We ran DFT (r2SCAN) on a Si DB backed by three O atoms near the Si(110)/SiO₂ interface (4.3 Å into the amorphous SiO2 from interface 2, total charge 0, reaction: Si• + H2 → Si-H + H) (remark: one path at one site in one model; the reactants have a lower arrangement; the products have a lower arrangement; the same calculation in HSE06 missed its lab check) and found that its ΔE = E_final − E_initial is 0.18 eV.

When a regular Si-O bond near the interface of HfO2/SiO2 on Si(001) (1.7 Å into the amorphous SiO2 from interface 1, the upper (001) face of Si against SiO2, total charge 0, reaction: among the atoms of Si-O + H2, a step that breaks Hf-H and H-H and forms O-H and Si-H) is calculated with r²SCAN+rVV10 (remark: one path at one site in one model; not checked against measurements), the ΔE = E_final − E_initial is 2.02 eV.

We ran RPBE on an unsaturated bond on a Ga atom bonded to three N atoms, close to the interface of Si₃N₄ on the polar faces of GaN (0.6 Å into the GaN from interface 1, the Ga face, (0001), of GaN against Si3N4, total charge 0, reaction: Ga-H + HF → Ga-F + H2) (remark: one path at one site in one model; not checked against measurements) and found that its ΔE = E_final − E_initial is -0.84 eV.

We ran r²SCAN+rVV10 on a near-interface Si dangling bond with three C back-bonds at Al₂O₃/4H-SiC(0001) (0.8 Å into the 4H-SiC from interface 1, the Si face, (0001), of 4H-SiC against Al2O3, total charge 0, reaction: Si• + H2O → Si-OH + H) (remark: one path at one site in one model; an end point may not be fully relaxed; the path dips below its end; not checked against measurements) and found that its ΔE = E_final − E_initial is -0.50 eV.

When a regular Si–O bond near the a-SiO₂/a-InGaZnO₄ interface (model 2) (0.8 Å into the amorphous SiO2 from interface 2, total charge 0, reaction: Si-O + H2 → Si-H + H-O) is calculated with HISS (remark: one path at one site in one model; an end point may not be fully relaxed; the path dips below its start; not checked against measurements), the ΔE = E_final − E_initial is 1.56 eV.

When a threefold-coordinated N with a dangling bond (bonded to two Si and one Al) near Si₃N₄/Al₀.₂₅Ga₀.₇₅N interfaces on polar Al₀.₂₅Ga₀.₇₅N faces (1.2 Å into the amorphous Si3N4 from interface 1, the metal face, (0001), of Al0.25Ga0.75N against Si3N4, total charge 0, reaction: N-H + H′2 → N-H′ + HH′) is calculated with r²SCAN+rVV10 (remark: one path at one site in one model; an end point may not be fully relaxed; the path dips below its end; not checked against measurements), the ΔE = E_final − E_initial is 0.00 eV.

When a threefold-coordinated Si atom with one dangling bond and three Si neighbours, near the interface between Si₂N₂O and Si(001) (1.0 Å into the Si from interface 2, total charge 0, reaction: Si• + HF → Si-F + H) is calculated with RPBE (remark: one path at one site in one model; the released atom ends up bonded, not free; not checked against measurements), the ΔE = E_final − E_initial is -0.41 eV.

We ran RPBE on a regular Si-N bond near the interface of nitrided SiO2 on 4H-SiC(11-20) (0.8 Å into the 4H-SiC from interface 1, total charge 0, reaction: among the atoms of Si-N + HF, a step that breaks F-H and forms Si-F and N-H) (remark: one path at one site in one model; not checked against measurements) and found that its ΔE = E_final − E_initial is 0.66 eV.